HSE run on As-vacancy defect close to the Al₂O₃-on-GaAs(001) interface (GaAs termination: Ga), site 7.6 Å inside GaAs from interface 1, where the upper (001) face of GaAs, terminated by cations, meets Al₂O₃, with 4 Ga nearest neighbours (remark: one site in one model; shallow levels aren't counted; the defect moves or rebonds away from this site) finished: lowest-energy charge state with the Fermi level at the GaAs valence band edge = 1 e, favored charge state under n-type-limit conditions, E_F = E_C of GaAs = -3 e
r2SCAN+rVV10 run on Ru(0001) with no preadsorbed species, band of the symmetric C-H stretch of CH2 bonded to C and Zn (one mode per cell) at the reacting site before the step ZnEt* → Zn* + Et* (earlier: ZnEt2 dissociates at its bond to Et), computational cell 1.0 nm² in area finished: mean bond distance of the stretching bonds = 1.096 Å, Cartesian interatomic force constant along the bond = 29.4 eV/Å²
LAK ΔSCF on r2SCAN geometries run on non-crystalline In–Ga–Zn oxide with [In]:[Ga]:[Zn] = 3:2:1, In atom (neighbours O at 2.10, 2.13, 2.14 and 2.34 Å; H at 1.77 Å; nearest metal Zn at 2.93 Å; 1.77 Å from the defect) at an O vacancy holding one H (charge -1; as H on metal; the missing O was bonded to 2 In, 1 Ga and 1 Zn; nearest metals Ga at 1.6 Å, In at 2.1 Å, In at 2.2 Å, Zn at 2.9 Å and Zn at 3.0 Å) (remark: not checked against measurements; a learned potential made the glass; it may ionize in a larger cell; metals trap two of the electrons, and in HSE06 such forms are almost never as stable as charge +1; without the cell's charged background, about 0.2 eV higher per unit of positive charge) finished: In 3d binding energy relative to the average for indium in the defect-free film = -0.40 eV
DD-PBE0 on HSE06 geometries run on zinc-blende SiGe (F-43m), Ga on Si's site next to Ga on Si's site, an ordered alloy, charge -1, spin 1/2, about C2v symmetry, nucleus: Si with 4 Ge at 2.39 to 2.41 Å, 4.58 Å from the atom with the most spin, mean of 4 alike (remark: the cell is far too small for this state; the isotropic part lacks core polarization) finished: Si-29 contact hyperfine constant = 2.07 MHz, b(²⁹Si) (A∥ = a + 2b) = -0.86 MHz